First-principles data

Calculations on the neutral As vacancy (V_As) (site 1 of 3) in rhombohedral Ga4BAs3Sb2 (R3m, #160) (40-atom cell, from the pure elements) with HSE06 hybrid DFT (remark: doubtful: it includes the strain energy of another functional's geometry) yield an E_form of 2.97 eV. Calculations on the neutral In vacancy (V_In) (site 2 of 5) in tetragonal MgIn12Sn3 (P4/mmm, #123) (32-atom cell, from the pure elements) with r²SCAN+rVV10 (remark: doubtful: it includes the strain energy of another functional's geometry) yield an E_form of 0.57 eV. With BLYP, we obtain for the neutral Ir vacancy (V_Ir) (10-fold site) in hexagonal SrIr6SiAs3 (P-6m2, #187) (33-atom cell, from the pure elements) (remark: doubtful: it includes the strain energy of another functional's geometry) an E_form of -0.53 eV. Calculations on a neutral N-on-C antisite in VW2CN2 (P-6m2) (24-atom cell, from the pure elements) with PET-OMat-S (machine-learned potential) yield an E_form of 0.00 eV. With r2SCAN meta-GGA, we obtain for the neutral Hg vacancy (V_Hg) in tetragonal Cu2HgSiSe4 (I-42m, #121) (32-atom cell, from the pure elements) an E_form of 0.89 eV. Calculations on the neutral Ga vacancy (V_Ga) in rhombohedral Mg2GaBiO6 (R3, #146) (40-atom cell, from the pure elements) with HSE06 hybrid DFT (remark: doubtful: it includes the strain energy of another functional's geometry) yield an E_form of 10.09 eV. With HSE06 hybrid DFT, we obtain for the neutral S vacancy (V_S) (site 2 of 2) in orthorhombic Cd2SSe (Pmm2, #25) (24-atom cell, from the pure elements) (remark: doubtful: it includes the strain energy of another functional's geometry) an E_form of 2.98 eV. Calculations on a neutral Sn antisite on the Fe site (Sn_Fe) in trigonal Sr3Fe2SnO9 (P-3, #147) (45-atom cell, from the pure elements) with r²SCAN+rVV10 yield an E_form of -0.64 eV. With HSE06 hybrid DFT, we obtain for a neutral Ta antisite on the Ge site (Ta_Ge) (site 1 of 2) in tetragonal YGe2TaO8 (I-4, #82) (24-atom cell, from the pure elements) (remark: doubtful: it includes the strain energy of another functional's geometry) an E_form of -2.18 eV. With r²SCAN+rVV10+SOC, we obtain for a neutral Se interstitial in Cd4SSe3 (Amm2) (32-atom cell, from the pure elements) (remark: doubtful: it includes the strain energy of another functional's geometry) an E_form of 1.32 eV. Calculations on a neutral Li interstitial defect (Li_i) in rock-salt SnSe (32-atom cell, Sn-rich) with LAK (remark: doubtful: the cells may differ in a second way, such as a distortion that only some of them made, so their differences needn't come from the stated change) yield an E_form of -1.56 eV. With PET-MAD-S 1.6 (machine-learned potential), we obtain for a neutral Ge antisite on the Si site (Ge_Si) in monoclinic Ge4Si (C2/m, #12) (30-atom cell, Si-rich) an E_form of 0.00 eV. With r2SCAN meta-GGA, we obtain for the neutral Ti vacancy (V_Ti) in orthorhombic TiMo5PtAl (Pmm2, #25) (32-atom cell, from the pure elements) an E_form of 3.45 eV. Calculations on a neutral O interstitial in NaRaIrH6 (F-43m) (36-atom cell, from the pure elements) with HSE06 hybrid DFT (remark: doubtful: it includes the strain energy of another functional's geometry) yield an E_form of 2.62 eV. With rMS-RPBEl, we obtain for a neutral In antisite on the Sb site (In_Sb) (site 4 of 6) in trigonal In2GaSb3 (P3m1, #156) (36-atom cell, from the pure elements) (remark: doubtful: it includes the strain energy of another functional's geometry) an E_form of 1.26 eV. With r2SCAN meta-GGA, we obtain for a neutral Li vacancy in LiTi3O6 (R3) (40-atom cell, from the pure elements) an E_form of 2.24 eV.